Calculations on the reaction O-GaEt2* + H2O2 → O-GaEt(OEt)* + H2O (oxidant's insertion; following O-H* + GaEt3 → O-GaEt2* + C2H6; the grafted Ga is bonded to one O and one OH of the surface) on α-cristobalite SiO2(101) with 4.9 single silanols per nm² (1.63 nm² cell) with r²SCAN+rVV10 yield a pre-reaction HOMO level of the slab relative to E_vac of -6.14 eV, a slab LUMO energy relative to vacuum before the reaction step of -1.47 eV, an ε_HOMO of the product slab relative to the vacuum level after removal of any volatile product of -6.65 eV and a vacuum-referenced LUMO level of the slab after the step and desorption of any gaseous product of -1.37 eV.